Calculated properties

| Formula | System | Method | Remark | Result |
|---|---|---|---|---|
| single-silanol α-cristobalite SiO2(101) (4.9 nm⁻²) dosed with 2.5 nm⁻² HCl | one impact of a neutral 50 eV Ar atom, incident along the normal, aimed at a point 0.1 Å from the highest Si atom, on a line that passes 1.16 Å from H 0.5 Å above the top and 0.81 Å from O 0.1 Å below the top, slab at 0 K, depths below the host's highest atom, negative above it | r²SCAN molecular dynamics | the slab is thin for this impact; one trajectory, not a mean | depth of the projectile (at 22.9 fs) -0.62 Å; depth of the projectile (at 28.7 fs) -0.05 Å; depth of the projectile (at 75.3 fs) 0.31 Å; depth of the projectile (at 126.3 fs) -0.69 Å; depth of the projectile (at 180.5 fs) -2.04 Å; depth of the projectile (at 254.9 fs) -3.89 Å |
| F-terminated Si(100)-(2×1) (one F per dimer atom) | one impact of a neutral 25 eV Cl atom, impinging along the normal, aimed 0.1 Å from the highest Si, with the line 0.59 Å from an F atom 1.5 Å over the top and 0.10 Å from an Si atom in the top level, surface at 0 K, depths below the host's highest atom (above it negative) | r²SCAN molecular dynamics | one trajectory, not a mean | depth of the projectile (at 0.8 fs) -4.68 Å; depth of the projectile (at 6.2 fs) -4.05 Å; depth of the projectile (at 11.6 fs) -3.42 Å; depth of the projectile (at 17.3 fs) -2.79 Å; depth of the projectile (at 21 fs) -2.44 Å; depth of the projectile (at 25.3 fs) -2.13 Å |